Computed values

- gaseous CuO2, name: copper dioxide: r²SCAN-D4//ωB97X-D3(BJ) (remark: not checked against measurements; a ground state's spin is unsure) adiabatic ionisation energy to the rearranged cation 11.05 eV
- gaseous Mn(CO), name: carbonylmanganese: ωB97M-V//ωB97X-D3(BJ) first adiabatic ionization energy 7.12 eV
- gaseous MoF4, name: molybdenum tetrafluoride: CCSD(T)//ωB97X-D3(BJ) (remark: not checked against measurements) first adiabatic ionization energy 9.53 eV, EA_vert 0.40 eV, EA (adiabatic) 2.54 eV, negative-ion vertical detachment energy 3.84 eV
- gaseous (CH3)2CNHNH2: ωB97M-V//ωB97X-D3(BJ) (remark: not checked against measurements) first adiabatic ionization energy 5.05 eV
- gaseous Mo(CO)4(PMe3), name: tetracarbonyl(trimethylphosphine)molybdenum: ωB97M-V//ωB97X-D3(BJ) (remark: not checked against measurements; far from the other functionals) first adiabatic ionization energy 6.96 eV
- gaseous MoCl(CO)4, name: tetracarbonylchloromolybdenum: r²SCAN-D4//ωB97X-D3(BJ) (remark: not checked against measurements; a ground state's spin is unsure) first adiabatic ionization energy 8.07 eV
- gaseous PH2Et, name: ethylphosphine: r²SCAN-D4//ωB97X-D3(BJ) (remark: not checked against measurements) first adiabatic ionization energy 8.59 eV
- gaseous SnMe2(OSiH3), name: dimethyl(siloxo)tin: ωB97M-V//ωB97X-D3(BJ) (remark: not checked against measurements) first adiabatic ionization energy 6.71 eV
- gaseous TiF4, name: titanium tetrafluoride: CCSD(T)//ωB97X-D3(BJ) (remark: not checked against measurements) first adiabatic ionization energy 14.47 eV, EA_vert 0.62 eV, EA (adiabatic) 1.65 eV
- gaseous CoCp(CNMe), name: (cyclopentadienyl)(methyl isocyanide)cobalt: ωB97M-V//ωB97X-D3(BJ) (remark: not checked against measurements) first adiabatic ionization energy 6.03 eV
- gaseous AsF2Cl, name: chlorodifluoroarsine: PBE0-D3(BJ)//ωB97X-D3(BJ) (remark: not checked against measurements) first adiabatic ionization energy 11.35 eV, EA (adiabatic) 1.27 eV, negative-ion vertical detachment energy 3.47 eV
- gaseous tBu, name: tert-butyl radical: PBE0-D3(BJ)//ωB97X-D3(BJ) first adiabatic ionization energy 6.75 eV
- gaseous SiBrI3, name: bromotriiodosilane: ωB97M-V//ωB97X-D3(BJ) (remark: not checked against measurements) adiabatic ionisation energy to the rearranged cation 9.24 eV, EA_vert 0.71 eV, EA (adiabatic) 1.72 eV, negative-ion vertical detachment energy 2.77 eV
- gaseous BFCl, name: chlorofluoroboron: r²SCAN-D4//ωB97X-D3(BJ) first adiabatic ionization energy 8.02 eV
- gaseous Mo(N2), name: (dinitrogen)molybdenum: B2GP-PLYP-D3(BJ)//ωB97X-D3(BJ) (remark: not checked against measurements) first adiabatic ionization energy 6.28 eV, EA_vert 0.54 eV, EA (adiabatic) 0.56 eV, negative-ion vertical detachment energy 0.57 eV
- gaseous CHBr2, name: dibromomethyl radical: ωB97M-V//ωB97X-D3(BJ) first adiabatic ionization energy 8.05 eV